crystal & symmetry & theory & result \\
\hline
tetragonal Ni$_{2}$RhIr & I$\bar{4}$m2 & DFT (r2SCAN) & minimum Ni–Ir interatomic distance 2.56 Å; minimum Ni–Rh interatomic distance 2.56 Å \\
tetragonal Sc$_{5}$Pd$_{4}$Ag & P4/mmm & DFT (r2SCAN) & minimum Sc–Pd interatomic distance 2.85 Å; minimum Sc–Ag interatomic distance 2.95 Å \\
tetragonal Ba$_{2}$Ca$_{4}$Bi$_{3}$F$_{2}$ & I4/mmm & r2SCAN+rVV10 & minimum Ca–F interatomic distance 2.46 Å; minimum Ba–F interatomic distance 3.15 Å; minimum Ca–Bi interatomic distance 3.26 Å \\
tetragonal La$_{9}$InSn$_{2}$ & P4/mmm & DFT (r2SCAN) & minimum La–La interatomic distance 3.56 Å; minimum La–Sn interatomic distance 3.56 Å; minimum La–In interatomic distance 3.58 Å \\